Simulation summary

Formula & Space group & Theory & Remark & Largest site-resolved magnetic moment [μ_B] & Saturation magnetization [T] & Fermi-level spin polarization magnitude [%] & Energy advantage of parallel spin alignment over the best alternative arrangement [meV per magnetic atom] \\
\hline
cubic EuIn$_{30}$SnAs$_{32}$ (europium indium tin arsenide) & P$\bar{4}$3m & r2SCAN+rVV10 & the magnetic order is undecided & 6.68 & 0.04 & 81 & 0.0 \\